Simulation summary

antipolar orthorhombic (Pbca) Hf0.5Zr0.5O2 doped with 6.25 cat.% Na, charge-compensated by oxygen vacancies on 4.69% of the O sites, fully relaxed, single Hf15Zr15Na2O61 SQS | r2SCAN+rVV10 (remark: not checked against measurements) | relative energy with respect to the ferroelectric Pca2_1 phase -26.9 meV per formula unit
La/P co-doped tetragonal Hf0.5Zr0.5O2 (P42/nmc) with 3.12% La and 3.12% P on the cation sites, fully relaxed, single Hf15Zr15LaPO64 SQS | LDA (remark: the same calculation in r2SCAN+rVV10 missed its lab check) | relative energy with respect to the ferroelectric Pca2_1 phase -37.1 meV per formula unit
tetragonal (P42/nmc) Hf0.5Zr0.5O2 with Al on 6.25% of the cation sites and F on 3.12% of the anion sites, stress-free, one quasi-random Hf15Zr15Al2O62F2 cell | r2SCAN+rVV10 (remark: this method missed its lab check) | relative energy with respect to the ferroelectric Pca2_1 phase 22.9 meV per formula unit
antipolar o-Hf0.5Zr0.5O2 (Pbca) with 6.25% of cation sites occupied by La and 6.25% by P, fully relaxed, single Hf14Zr14La2P2O64 SQS | GGA-PBEsol (remark: not checked against measurements; the polar phase is strongly distorted; a more distorted form of the stress-free polar phase is lower) | relative energy with respect to the ferroelectric Pca2_1 phase -11.5 meV per formula unit
Y-V co-doped Pbcn HfO2 (6.25 cat.% Y, 6.25 cat.% V), fully relaxed, single Hf28Y2V2O64 SQS | HSE06 on r2SCAN+rVV10 geometries (remark: not checked against measurements) | relative energy with respect to the ferroelectric Pca2_1 phase -24.2 meV per formula unit
co-substituted antipolar Pbca-Hf0.5Zr0.5O2 with La at a cation fraction of 3.12% and F at an anion fraction of 1.56%, fully relaxed, single Zr16Hf15LaO63F SQS | r²SCAN (remark: not checked against measurements) | relative energy with respect to the ferroelectric Pca2_1 phase -11.8 meV per formula unit
monoclinic (P21/c) ZrO2 with V on 6.25% of the cation sites and N on 3.12% of the anion sites, stress-free, one quasi-random Zr30V2O62N2 cell | LDA (remark: not checked against measurements) | relative energy with respect to the ferroelectric Pca2_1 phase -43.7 meV per formula unit
t-phase HfO2 (P42/nmc) doped with 3.12% La (cation-site basis) and 1.56% H (anion-site basis), fully relaxed, single Hf31LaO63H SQS | LDA (remark: the same calculation in r2SCAN+rVV10 missed its lab check) | relative energy with respect to the ferroelectric Pca2_1 phase 69.7 meV per formula unit
non-polar orthorhombic (Pbcn) ZrO2 with Se on 3.12% of the anion sites, stress-free, Zr32O62Se2 cell | r2SCAN+rVV10 (remark: not checked against measurements) | relative energy with respect to the ferroelectric Pca2_1 phase 67.4 meV per formula unit
La/P co-doped tetragonal HfO2 (P42/nmc) with 3.12% La and 3.12% P on the cation sites, fully relaxed, single Hf30LaPO64 SQS | HSE06 on r2SCAN+rVV10 geometries (remark: the same calculation in r2SCAN+rVV10 missed its lab check; the tetragonal cell is distorted, and is tetragonal only on average) | relative energy with respect to the ferroelectric Pca2_1 phase -15.0 meV per formula unit
tetragonal (P42/nmc) ZrO2 with Sr on 6.25% of the cation sites and Nb on 12.5% of the cation sites, stress-free, one quasi-random Zr26Nb4Sr2O64 cell | r2SCAN+rVV10 (remark: this method missed its lab check; the tetragonal cell is distorted, and is tetragonal only on average) | relative energy with respect to the ferroelectric Pca2_1 phase 4.5 meV per formula unit
tetragonal (P42/nmc) Hf0.5Zr0.5O2 with Ag on 6.25% of the cation sites and compensating vacancies on 4.69% of the O sites, stress-free, one quasi-random Hf15Zr15Ag2O61 cell | r2SCAN+rVV10 (remark: this method missed its lab check; the tetragonal cell is distorted, and is tetragonal only on average) | relative energy with respect to the ferroelectric Pca2_1 phase -18.0 meV per formula unit
tetragonal (P42/nmc) ZrO2 with La on 6.25% of the cation sites and H on 3.12% of the anion sites, stress-free, one quasi-random Zr30La2O62H2 cell | r²SCAN (remark: the same calculation in r2SCAN+rVV10 missed its lab check) | relative energy with respect to the ferroelectric Pca2_1 phase 27.3 meV per formula unit
monoclinic P21/c Hf0.5Zr0.5O2 co-doped with Mg (6.25%) and Ta (12.5%) on the cation sublattice, fully relaxed, single Hf13Zr13Ta4Mg2O64 SQS | HSE06 on r2SCAN+rVV10 geometries (remark: not checked against measurements) | relative energy with respect to the ferroelectric Pca2_1 phase -77.0 meV per formula unit
antipolar orthorhombic (Pbca) HfO2 doped with 12.5 cat.% Ho, charge-compensated by oxygen vacancies on 3.12% of the O sites, fully relaxed, single Hf28Ho4O62 SQS | LDA (remark: not checked against measurements) | relative energy with respect to the ferroelectric Pca2_1 phase -2.8 meV per formula unit
orthorhombic antipolar Hf0.75Zr0.25O2 (space group No. 61, Pbca) containing germanium on 3.12% of its cation sites, fully relaxed, single Hf23Zr8GeO64 SQS | LDA (remark: not checked against measurements) | relative energy with respect to the ferroelectric Pca2_1 phase -8.5 meV per formula unit
monoclinic (P21/c) Hf0.5Zr0.5O2 with Ba on 6.25% of the cation sites and Nb on 12.5% of the cation sites, stress-free, one quasi-random Hf13Zr13Nb4Ba2O64 cell | HSE06 on r2SCAN+rVV10 geometries (remark: not checked against measurements; the monoclinic phase is strongly distorted) | relative energy with respect to the ferroelectric Pca2_1 phase -85.4 meV per formula unit
monoclinic P21/c HfO2 co-doped with Al (6.25%) and V (6.25%) on the cation sublattice, fully relaxed, single Hf28Al2V2O64 SQS | r²SCAN (remark: not checked against measurements) | relative energy with respect to the ferroelectric Pca2_1 phase -48.7 meV per formula unit
Ca-substituted m-phase Hf0.25Zr0.75O2 (P21/c) with a Ca cation fraction of 3.12% and a compensating O-vacancy fraction of 1.56%, fully relaxed, single Zr24Hf7CaO63 SQS | LDA (remark: not checked against measurements) | relative energy with respect to the ferroelectric Pca2_1 phase -35.3 meV per formula unit